Computed values

Calculations on the (001) surface of MgCdTe2 [Amm2] (ending in half a plane of Mg over 2 Te, from the bulk band edges) with r2SCAN+rVV10 yield an electron affinity of 2.89 eV. Calculations on the (10$\bar{1}$0) face of paraelectric hexagonal yttrium manganite (terminated by MnO$_{2}$ over Y$_{2}$O$_{2}$, from the bulk band edges) with r2SCAN+U yield an electron affinity of 3.93 eV. Calculations on the (10$\bar{1}$0) face of 8H-silicon carbide (terminated by SiC (out of Si$_{3}$C$_{3}$) over Si$_{2}$C$_{2}$ (out of Si$_{3}$C$_{3}$) and Si$_{2}$C$_{2}$, from the bulk band edges) with HSE06 yield an electron affinity of 3.64 eV. Measurements on SiC (4H, P63mc) find an electron affinity of 3.2 eV. With HSE06, we obtain for the (11$\bar{1}$) face of Be$_{2}$Si$_{2}$As$_{3}$P [C2, No. 5] (terminated by BeAs over SiAs, from the bulk band edges) an electron affinity of 4.02 eV. With r²SCAN, we obtain for the (110) surface of LiSr3IrO6 [C2/c] (ending in Sr over O, from the bulk band edges) an electron affinity of 2.23 eV. With HSE06, we obtain for the (11$\bar{1}$) face of Cu$_{2}$NiSiO$_{5}$ [C2/m, No. 12] (terminated by Cu over O, from the bulk band edges) an electron affinity of 3.93 eV. With HSE06, we obtain for the (010) surface of C2H4O6P2Sn2 [P21/c] (ending in O over O and Sn, from the bulk band edges) an electron affinity of 1.12 eV. Calculations on the (10$\bar{1}$1) face of Ca$_{2}$SnSe$_{3}$ [P$\bar{3}$m1, No. 164] (terminated by a half-occupied layer of Sn over Se, from the bulk band edges) with HSE06 yield an electron affinity of 2.44 eV. Calculations on the (20$\bar{1}$) face of KCu$_{2}$(SO$_{4}$)$_{2}$(OH)$_{2}$ [C2/m, No. 12] (terminated by O over SO and H, from the bulk band edges) with r²SCAN yield an electron affinity of 7.62 eV. Calculations on the (001) face of BaIn$_{2}$Te$_{2}$S$_{2}$ [Cccm, No. 66] (terminated by a half-occupied layer of Ba over Te, from the bulk band edges) with r2SCAN+rVV10 yield an electron affinity of 2.52 eV. Calculations on the (01-12) surface of Rb4CdBr6 [R-3c] (ending in half a plane of Rb over Br, from the bulk band edges) with r2SCAN+rVV10 yield an electron affinity of 1.18 eV. With r2SCAN+rVV10, we obtain for the (100) surface of GeTe2 [I-42d] (ending in half a plane of Te over Ge, from the bulk band edges) an electron affinity of 4.35 eV. With HSE06, we obtain for the (100) face of HgCd$_{2}$S$_{3}$ [Cmc2$_{1}$, No. 36] (terminated by CdS over CdS, from the bulk band edges) an electron affinity of 4.90 eV. With HSE06, we obtain for the (101) surface of ZnIn2SnSb4 [I-42m] (ending in half a plane of Zn over Sb, from the bulk band edges) an electron affinity of 4.29 eV. Calculations on the (010) face of BeGeAsP [Cc, No. 9] (terminated by BeP over GeAs, from the bulk band edges) with r²SCAN yield an electron affinity of 4.37 eV. Calculations on the (010) face of HgZn$_{2}$Se$_{3}$ [Cc, No. 9] (terminated by HgZnSe over Se, from the bulk band edges) with HSE06 yield an electron affinity of 4.71 eV. With r2SCAN+U, we obtain for the (110) face of pyrochlore Mn$_{2}$Sc$_{2}$O$_{7}$ (terminated by a half-occupied layer of O over a half-occupied layer of MnSc, a half-occupied layer of O and MnScO$_{3}$, from the bulk band edges) an electron affinity of 4.95 eV. With r2SCAN+rVV10, we obtain for the (10-10) surface of CdZnTe2 [P3m1] (ending in CdTe over ZnTe, from the bulk band edges) an electron affinity of 4.04 eV. With HSE06, we obtain for the ($\bar{1}$11) face of C$_{20}$H$_{12}$FeN$_{8}$Pd [P$\bar{1}$, No. 2] (terminated by H over H (out of CH), a half-occupied layer of N, a half-occupied layer of C, C, a half-occupied layer of N, C (out of CH), CH$_{2}$ and C, from the bulk band edges) an electron affinity of 2.92 eV. With r²SCAN, we obtain for the (110) face of LaCu$_{7}$O$_{12}$ [Im$\bar{3}$, No. 204] (terminated by 2 O over Cu$_{4}$O$_{2}$, from the bulk band edges) an electron affinity of 6.58 eV. With r2SCAN+rVV10, we obtain for the (11$\bar{1}$) face of C$_{12}$H$_{8}$Hg$_{2}$I$_{4}$N$_{6}$ [P$\bar{1}$, No. 2] (terminated by H (out of CH$_{3}$) over CH$_{2}$ (out of CH$_{3}$), 2 C, CN, CH, NI (out of HgNI), C, N, N, C, HgN (out of HgNI) and I, from the bulk band edges) an electron affinity of 4.73 eV. Calculations on the (10$\bar{1}$10) face of TeSe$_{2}$ [R$\bar{3}$m, No. 166] (terminated by Se over Se, Te and Se, from the bulk band edges) with HSE06 yield an electron affinity of 5.15 eV. With r2SCAN+rVV10, we obtain for the (130) face of Rb$_{2}$SiAs$_{2}$ [Ibam, No. 72] (terminated by Rb over As and As, from the bulk band edges) an electron affinity of 0.71 eV. With HSE06, we obtain for the (201) face of SrBi$_{2}$O$_{4}$ [C2/m, No. 12] (terminated by Bi over O, from the bulk band edges) an electron affinity of 1.45 eV. Calculations on the (010) face of brownmillerite-type Sr$_{2}$In$_{2}$O$_{5}$ (terminated by a half-occupied layer of O over O, from the bulk band edges) with HSE06 yield an electron affinity of 3.90 eV. Calculations on the (100) face of Ba$_{3}$Mo$_{2}$O$_{7}$ [I4/mmm, No. 139] (terminated by Ba$_{3}$Mo$_{2}$O$_{7}$ over Ba$_{3}$Mo$_{2}$O$_{7}$, from the bulk band edges) with r2SCAN+U yield an electron affinity of 2.11 eV. Calculations on the (010) surface of C6H8MnO4 [C2/c] (ending in MnH2O2 over 2 H, from the bulk band edges) with HSE06 yield an electron affinity of 1.21 eV. With HSE06, we obtain for the (101) face of Te$_{3}$SeO$_{8}$ [P$\bar{1}$, No. 2] (terminated by O over O, Se, O, Te (out of Te$_{2}$O), TeO (out of Te$_{2}$O), 2 O, O, O and Te, from the bulk band edges) an electron affinity of 3.07 eV. Calculations on the (011) face of YScO$_{3}$ (yttrium scandate) [Ibca, No. 73] (terminated by O over YO, from the bulk band edges) with r²SCAN yield an electron affinity of 0.96 eV. Calculations on the (100) surface of CaZrGeO5 [P-1] (ending in Ca over O, from the bulk band edges) with HSE06 yield an electron affinity of -0.24 eV. Calculations on the (001) face of SrY$_{2}$O$_{4}$ (strontium yttrium oxide) [Cmcm, No. 63] (terminated by O over Y, from the bulk band edges) with HSE06 yield an electron affinity of 1.45 eV. Calculations on the (001) face of LaBN$_{2}$ [P$\bar{1}$, No. 2] (terminated by LaN over N, from the bulk band edges) with r²SCAN yield an electron affinity of 0.49 eV.